[r2SCAN] CaNi4O8 in R-3m, +0.5% (0001) biaxial strain: net spin moment = 0.15 μ_B/atom
[HSE06] Al4CO4 in Cmc21: lowest optical phonon frequency at Γ (imaginary shown as negative) = 158.7 cm^-1
[LMBJ] In6AsP3Sb2 in P1: CBM effective mass = 0.06 m_0
[r2SCAN+rVV10] Ga2AlB2N5 in Imm2, 4 GPa: mean atomic volume = 8.6 A^3/atom
[SCAN+rVV10] tetragonal lead titanate in P4mm, (110) plane strained biaxially by +4.5%, remaining dimensions unchanged: strain-induced change in total energy = 33.85 meV atom⁻¹, avg. in-plane stress (+ = tension) = 9.039 GPa
[LDA] ordered AlAs0.2Sb0.8 in R3m, [1-100] axis strained by +3%, remaining dimensions unchanged: strain-induced change in total energy = 7.663 meV atom⁻¹, applied uniaxial stress (σ > 0 for tension) = 2.979 GPa
[AM05] Cu2CrScO4 in P2/m, cell parameters taken from Cu2CrGaO4: net spin moment = 0.00 μ_B/atom
[PBEsol] mercury(II) metavanadate in C2/m: Hill-averaged shear modulus GH = 21.91 GPa, polycrystalline Young's modulus (Hill) = 52.95 GPa, Hill-averaged Poisson ratio = 0.208, speed of sound (longitudinal, polycrystalline) = 3.373 km s⁻¹, polycrystalline shear wave velocity = 2.047 km s⁻¹
[PBEsol] Ta5Mo in P4/mmm: bulk modulus B0 = 220 GPa
[PBEsol] HgAlGaSe2 in C2/m: formation energy = -0.44 eV per atom
[r2SCAN] Sn2GeSi6C in Cm: density = 3.910 g cm⁻³, mean nearest-neighbour (NN) spacing = 2.287 angstrom, length of lattice vector a = 12.97 angstrom, lattice constant b = 3.868 angstrom, lattice constant c = 9.563 angstrom, angle between the a and c axes of the conventional cell = 119.7 deg
[AM05+SOC] Heusler NbRu2Ga in Fm-3m: mean atomic volume = 14.3 A^3/atom
[HSE06] ScGaAl2N4 in P3m1, uniaxial [0001] strain of +1%: calculated smallest direct gap = 4.282 eV
[PBEsol] AcAgOSe in P4/nmm, +1.5% (110) biaxial strain: mean atomic volume = 20.8 A^3/atom
[PBEsol] ordered AlAs0.25Sb0.75 in Pmm2: bulk modulus B0 = 57 GPa
[r2SCAN+rVV10] Ba4Zr3PbO12 in Im-3m, uniaxial [111] strain of -1.6%: mean atomic volume = 14.8 A^3/atom
[PBEsol] ordered Ge0.625Si0.375 in P-4m2: calculated smallest direct gap = 0.395 eV
[HSE06] MoPt2Au2 in P-3m1 (remark: without LO-TO splitting): ω_max(Γ) = 247 cm^-1
[r2SCAN] KLi2F3 in I4/mmm: calculated smallest direct gap = 8.435 eV
[HISS] AlB2 in P6/mmm, -0.5% uniaxial strain along [0001]: density of electronic states g(E) within roughly 0.2 eV on either side of the Fermi level = 0.101 states/eV per atom, strain-induced change in total energy = 0.377 meV atom⁻¹, applied uniaxial stress (σ > 0 for tension) = -2.603 GPa
[MACE-MPA-0 (machine-learned potential)] LaY2NC2 in P-3m1: lowest optical phonon frequency at Γ (imaginary shown as negative) = 17.54 cm^-1
[Stillinger-Weber (force field)] Zn2Cd2STe3 in C2: mean atomic volume = 28.6 A^3/atom
[CAM-B3LYP+SOC] CuAlSTe in Cc, +3% (001) biaxial strain: calculated bandgap energy = 5.02 eV
[mTASK] silver gallium sulfide in Cc, cell parameters taken from AuGaS2: calculated bandgap energy = 2.63 eV [observed: unstrained AgGaS2 (I-42d): band gap 2.7 eV]